First-principles data

With DFT (PBEsol), we obtain for ordered Mg0.5Zn0.5O (space group Cm) (Cm ordering, 44% unlike pairs) a formation enthalpy of -2.10 eV per atom.